DFT (PBEsol) run on Cu2HgSiSeS2Te (Cm, monoclinic), uniaxially strained by -1% along [100] finished: calculated band gap Eg = 0.28 eV